Calculated properties

A surface Mo atom (bonded to 10 Mo, and to Br of the adsorbate; level with the adsorbate-free surface's top heavy atom; one of 4 alike) beside reacted TiBr4 (split into Br2Ti (on Mo) and 2 × Br (on Mo)) on adsorbate-free Mo(110) (θ = 0.89 nm⁻²) was studied in r²SCAN on r²SCAN+rVV10 geometries (remark: other products may be lower), where its ground-state partial charge on Mo from Bader analysis equals 0.10 e and its Bader atomic charge q(Mo) in the core-hole final state, hole charge counted equals -0.34 e.